First-principles data

| Compound | System | Functional | Remark | Result |
|---|---|---|---|---|
| amorphous In-Zn oxide (In:Zn = 1:2) | O atom (bonded to 4 Zn; 3.18 Å from the defect) at an O vacancy (charge +2; the missing O was bonded to 2 In and 2 Zn; nearest metals Zn at 2.1 Å, Zn at 2.3 Å, In at 2.4 Å, In at 2.4 Å and Zn at 2.8 Å) | LAK on r2SCAN geometries | such values missed their lab check; a learned potential made the glass; includes a lasting rearrangement of the glass | ¹⁷O C_Q 2.06 MHz |
| a-InZnO (In:Zn = 1:3) | O atom (bonded to 1 In and 3 Zn; 3.27 Å from the defect) at an O vacancy with one H 3.5 Å away (charge -1; as H on metal; the missing O was bonded to 1 In and 3 Zn; the metals nearest to the vacant site are Zn at 1.5 Å, Zn at 2.0 Å, Zn at 2.1 Å, In at 2.1 Å and In at 3.5 Å) | LAK on r2SCAN geometries | such values missed their lab check; a learned potential made the glass; it may ionize in a larger cell; metals trap two of the electrons, and in HSE06 such forms are almost never as stable as charge +1 | ¹⁷O C_Q 2.87 MHz |
| a-GaZnO (Ga:Zn = 5:1) | O atom (bonded to 3 Ga and 1 Zn; 2.54 Å from the defect) at an O vacancy (charge +2; the missing O was bonded to 2 Ga and 2 Zn; nearest metals Ga at 2.2 Å, Ga at 2.4 Å, Zn at 2.5 Å, Zn at 2.8 Å and Ga at 3.4 Å) | LAK on r2SCAN geometries | such values missed their lab check; a learned potential made the glass | ¹⁷O C_Q 1.63 MHz |
| a-InZnO (In:Zn = 1:5) | O atom (bonded to 1 In and 3 Zn; 3.09 Å from the defect) at an O vacancy (charge +2; the missing O was bonded to 2 In and 2 Zn; nearest metals Zn at 2.0 Å, In at 2.4 Å, Zn at 2.6 Å, In at 2.9 Å and Zn at 3.3 Å) | LAK on r2SCAN geometries | such values missed their lab check; a learned potential made the glass | ¹⁷O C_Q 2.14 MHz |
| a-InZnO (In:Zn = 5:1) | O atom (bonded to 3 In; 3.59 Å from the defect) at interstitial H (charge +1; as a hydroxyl; nearest metals Zn at 2.5 Å, Zn at 2.5 Å, In at 2.7 Å, In at 2.7 Å and In at 2.8 Å) | HSE06 on r2SCAN geometries | such values missed their lab check; a learned potential made the glass | ¹⁷O C_Q 5.56 MHz |
| amorphous indium gallium zinc oxide with an atomic ratio of In:Ga:Zn = 2:1:3 | O atom (bonded to 2 In and 2 Zn; 3.02 Å from the defect) at interstitial H (charge +1; as a hydroxyl; nearest metals Zn at 2.4 Å, In at 2.5 Å, Zn at 2.7 Å, In at 2.7 Å and Ga at 3.0 Å) | HSE06 on r2SCAN geometries | such values missed their lab check; a learned potential made the glass; includes a lasting rearrangement of the glass | ¹⁷O C_Q -3.24 MHz |
| amorphous phase of InGaZnO₄ (3 K/ps quench) | O atom (bonded to 1 In and 2 Ga; to 2 Ga and 1 Zn without the defect; 2.04 Å from the defect) at an O vacancy (charge +2; the missing O was bonded to 2 Ga and 2 Zn; nearest metals Ga at 2.1 Å, Zn at 2.2 Å, Zn at 2.3 Å, Ga at 2.4 Å and In at 3.4 Å) | r²SCAN | such values missed their lab check; a learned potential made the glass; the sign means little, as η is near 1 | ¹⁷O C_Q 3.91 MHz; electric field gradient asymmetry parameter 0.97 |
| amorphous In-Ga oxide (In:Ga = 1:1) | O atom (bonded to 2 In and 1 Ga; to 2 In and 2 Ga without the defect; 2.74 Å from the defect) at an O vacancy (charge +2; the missing O was bonded to 3 In and 1 Ga; nearest metals In at 2.3 Å, Ga at 2.4 Å, In at 2.6 Å, In at 2.8 Å and In at 3.8 Å) | HSE06 on r2SCAN geometries | such values missed their lab check; a learned potential made the glass | ¹⁷O C_Q 5.87 MHz |